PET-OMat-S (machine-learned potential) run on Pt5Rh (P4/mmm) finished: elastic stiffness coefficient c44 = 82.86 GPa, νH = 0.379, polycrystalline longitudinal sound velocity = 4.073 km/s, vt (polycrystal) = 1.799 km/s, θD^el = 243.2 K
rVV10 run on trigonal Sc2Se5Sn2 (P-3m1) finished: elastic stiffness coefficient c44 = 13.32 GPa, νH = 0.299
PET-OMat-S+D3(BJ) (machine-learned potential) run on BeHgZn3S5 (R3m) finished: elastic stiffness coefficient c44 = 25.97 GPa, νH = 0.322, polycrystalline longitudinal sound velocity = 4.851 km/s, vt (polycrystal) = 2.486 km/s, θD^el = 308.1 K
PBEsol run on cubic Ag2CaSr (Fm-3m) finished: elastic stiffness coefficient c44 = 18.14 GPa, orientationally averaged unscreened plasma frequency = 5.658 eV, ρ0λ averaged over transport directions = 10.70 10⁻¹⁶ Ω m², νH = 0.308, polycrystalline longitudinal sound velocity = 3.290 km/s, vt (polycrystal) = 1.732 km/s
PET-OMAD-S+D3(BJ) (machine-learned potential) run on trigonal Cl6RbSbSr (P312) (remark: doubtful: it relaxed to a cell whose proportions differ from the given one's by over 8%) finished: elastic stiffness coefficient c44 = 5.83 GPa, νH = 0.395, polycrystalline longitudinal sound velocity = 2.647 km/s, vt (polycrystal) = 1.104 km/s, θD^el = 116.8 K
MACE-MPA-0 (machine-learned potential) run on tetragonal AgGeO4Sc (I-4) finished: elastic stiffness coefficient c44 = 17.59 GPa, νH = 0.349, polycrystalline longitudinal sound velocity = 4.251 km/s, vt (polycrystal) = 2.050 km/s, θD^el = 265.1 K
PET-OMat-S (machine-learned potential) run on hexagonal BHf3P2Ru3 (P-62m) finished: elastic stiffness coefficient c44 = 117.3 GPa, νH = 0.291, polycrystalline longitudinal sound velocity = 5.386 km/s, vt (polycrystal) = 2.923 km/s, θD^el = 399.1 K
Stillinger-Weber (force field) run on Hg4SSe2Te (R3m) finished: elastic stiffness coefficient c44 = 16.49 GPa, νH = 0.348, polycrystalline longitudinal sound velocity = 3.013 km/s, vt (polycrystal) = 1.454 km/s, θD^el = 159.2 K